According to r2SCAN meta-GGA, a defect pair of a missing indium atom and interstitial hydrogen (v_In–H_i) in CuAu-I ordered InGaAs2 (ordered alloy, lowest-energy configuration for each charge state) (remark: one charge would lose its carrier to a band; not checked against measurements) has a (0/−1) defect level above the top of the valence band of -0.03 eV, a pressure dependence of the (0/-1) level above EV, d(ET − EV)/dP of 2 meV/GPa and a pressure coefficient of EC − ε(0/-1) of 94 meV/GPa.
According to HSE06 hybrid DFT, N on O's site in amorphous In-Ga oxide (In:Ga = 3:1) (at an O site originally bonded to In at 2.06 Å, In at 2.07 Å, In at 2.10 Å) (remark: a learned potential made the glass; not checked against measurements, and a related check on crystals missed; one site in one model) has a (+1/−1) defect level above the top of the valence band of 2.20 eV.